Calculated properties

1. TaB [Cmcm], -0.8% biaxial strain in the (001) plane: DFT (r2SCAN) wavenumber of the lowest-lying optical phonon at the Brillouin zone centre (negative if imaginary) 174.7 cm⁻¹
2. TiSi2-type Al$_{2}$Ru, +1.5% axial strain in the [010] direction: hybrid DFT (HSE06) wavenumber of the lowest-lying optical phonon at the Brillouin zone centre (negative if imaginary) 135.3 cm⁻¹
3. LiRbS [#187]: PET-OMat-S+D3(BJ) (machine-learned potential) enthalpy of formation -1.26 eV per atom
4. VHfB$_{4}$ [#51], SL with (m, n) = (2, 2): DFT (r2SCAN) λ 0.627, electronic mean free path at room temperature 4.524 nm